Computed values

Formula & Space group & Functional & Remark & Energy relative to the P3m1 structure [meV/atom] \\
\hline
2H-silicon carbide & P6$_{3}$mc & GGA-PBE & doubtful: it includes the strain energy of another functional's geometry & 3.20 \\